Simulation summary

According to PBEsol on HSE06 geometries, the (La_Hf–V_O) defect complex in monoclinic HfO2 (defect charge +2, S = 1/2, O position (3 × Hf, d_avg = 2.08 Å), ~C1 point symmetry) has a spin population summed over all Hf atoms of -0.04 electrons, a spin population summed over all La atoms of 0.00 electrons and a spin population summed over all O atoms of 1.04 electrons.

At the r2SCAN on HSE06 geometries level, the (V_O–V_O) defect complex in HfZrO4 (#7) (polar orthorhombic phase, Hf and Zr in alternate (001) planes, charge -1, spin 1/2, on the O site with 2 Hf and 2 Zr at a mean 2.19 Å and the O site with 2 Hf and 2 Zr at a mean 2.19 Å, about C1 symmetry) (remark: this charge is never the stable one) shows a spin population summed over all Hf atoms of 0.24 electrons, a spin population summed over all O atoms of 0.26 electrons and a spin population summed over all Zr atoms of 0.50 electrons.

According to DD-PBE0 on HSE06 geometries, the (V_Hf–V_O) defect complex in hafnon (HfSiO4) (charge state -3, total spin 1/2, point group approx. Cs) has a spin population summed over all Hf atoms of 0.06 electrons, a spin population summed over all O atoms of 0.31 electrons and a spin population summed over all Si atoms of 0.63 electrons.